{"formula": "NiBO2", "sg": "I-42d", "xc": "r2SCAN+U", "E_f [eV/atom]": -1.58}
{"formula": "Ru6Si", "sg": "Cmcm", "xc": "DFT-r2SCAN", "atomic volume [Å^3/atom]": 13.6}